r2SCAN meta-GGA predicts that AlCdGaTi (Pmmm) (3 + 3 superlattice) (remark: doubtful: differences from other cells or methods may come from unequal k-meshes, smearings or other settings) has a shear modulus (Hill average) of 64.50 GPa and a Young's modulus (Hill average) of 160.5 GPa.
PET-MAD-S 1.6 (machine-learned potential) gives HfNbSi (Ima2) a shear modulus (Hill average) of 98.77 GPa, a Young's modulus (Hill average) of 242.5 GPa, a highest zone-centre vibration of the computed cell of 360.0 cm⁻¹, a Poisson's ratio (Hill average) of 0.228, a longitudinal speed of sound in a polycrystal of 5.416 km/s and a transverse speed of sound in a polycrystal of 3.217 km/s.
r2SCAN meta-GGA predicts that AsFrZn (P-6m2) has a shear modulus (Hill average) of 21.50 GPa, a Young's modulus (Hill average) of 53.00 GPa, an elastic constant C11 of 83.94 GPa, an elastic constant C12 of 25.10 GPa, an elastic constant C13 of 8.33 GPa and an elastic constant C33 of 56.32 GPa.
PET-OMat-S (machine-learned potential) predicts that FeN4Ru (P2/m) (1 + 1 superlattice) has a shear modulus (Hill average) of 183.3 GPa, a Young's modulus (Hill average) of 448.9 GPa, a highest zone-centre vibration of the computed cell of 1048 cm⁻¹, a Poisson's ratio (Hill average) of 0.225, a longitudinal speed of sound in a polycrystal of 8.596 km/s and a transverse speed of sound in a polycrystal of 5.122 km/s.
PET-OMat-S (machine-learned potential) gives YSiGe (P2/c) (2 + 2 superlattice) a shear modulus (Hill average) of 23.76 GPa, a Young's modulus (Hill average) of 64.46 GPa, a Poisson's ratio (Hill average) of 0.356, a longitudinal speed of sound in a polycrystal of 4.577 km/s, a transverse speed of sound in a polycrystal of 2.162 km/s and an elastic Debye temperature of 264.0 K.
PET-OMat-S (machine-learned potential) gives C4Cu2KRb (Pmmm) (2 + 2 superlattice) a shear modulus (Hill average) of 13.82 GPa, a Young's modulus (Hill average) of 36.17 GPa, a Poisson's ratio (Hill average) of 0.308, a longitudinal speed of sound in a polycrystal of 4.413 km/s, a transverse speed of sound in a polycrystal of 2.323 km/s and an elastic Debye temperature of 267.0 K.
SevenNet-0 (machine-learned potential) predicts that CrFeIr6 (Pmma) (2 + 2 superlattice) (remark: not the ground state) has a shear modulus (Hill average) of 88.10 GPa, a Young's modulus (Hill average) of 241.9 GPa, a Poisson's ratio (Hill average) of 0.373, a longitudinal speed of sound in a polycrystal of 4.793 km/s, a transverse speed of sound in a polycrystal of 2.160 km/s and an elastic Debye temperature of 301.9 K.
PET-OMat-S (machine-learned potential) predicts that Zr4Mn3Rh (P4/mmm) has a shear modulus (Hill average) of 49.09 GPa, a Young's modulus (Hill average) of 132.0 GPa, an elastic constant C11 of 238.9 GPa, an elastic constant C12 of 94.59 GPa, an elastic constant C13 of 90.66 GPa and an elastic constant C33 of 244.8 GPa.
SevenNet-0 (machine-learned potential) predicts that Ca2GeLuN (P4/mmm) has a shear modulus (Hill average) of 43.16 GPa, a Young's modulus (Hill average) of 109.8 GPa, an elastic constant C11 of 131.1 GPa, an elastic constant C12 of 30.45 GPa, an elastic constant C13 of 58.89 GPa and an elastic constant C33 of 187.1 GPa.
PET-OMat-S (machine-learned potential) gives Cs2NiRhS4 (P2/c) (2 + 2 superlattice) a shear modulus (Hill average) of 23.86 GPa, a Young's modulus (Hill average) of 62.67 GPa, a Poisson's ratio (Hill average) of 0.314, a longitudinal speed of sound in a polycrystal of 4.139 km/s, a transverse speed of sound in a polycrystal of 2.157 km/s and an elastic Debye temperature of 254.6 K.
PET-OMat-S (machine-learned potential) gives GeS4Si (Pc) (2 + 2 superlattice) a shear modulus (Hill average) of 15.61 GPa, a Young's modulus (Hill average) of 37.68 GPa, a Poisson's ratio (Hill average) of 0.207, a longitudinal speed of sound in a polycrystal of 4.035 km/s, a transverse speed of sound in a polycrystal of 2.454 km/s and an elastic Debye temperature of 278.1 K.
SevenNet-l3i5 (machine-learned potential) predicts that Fe8HfTiZn2 (P-4m2) (1 + 1 superlattice) has a shear modulus (Hill average) of 72.77 GPa, a Young's modulus (Hill average) of 193.5 GPa, a Poisson's ratio (Hill average) of 0.330, a longitudinal speed of sound in a polycrystal of 5.696 km/s, a transverse speed of sound in a polycrystal of 2.871 km/s and an elastic Debye temperature of 411.9 K.